Calculated properties

VRu4Ge3 (I4/mmm) / DFT (r2SCAN) / enthalpy of formation -0.29 eV atom⁻¹